According to r2SCAN+rVV10, a wurtzite-structured GaN(0001) thin film with boron-terminated TiB2(0001) top and bottom electrodes shorted together (monodomain film of 8 cation layers, abrupt interfaces, TiB2 in the AlB2 structure strained to match it, layer 1 at the tail of the polarization vector) (remark: not checked against measurements; the electrode is strained by up to 5.2%) has a mean net Bader charge on the cations of cation layer 7 of 1.62 e and a mean net Bader charge on the cations of cation layer 8 of 1.44 e.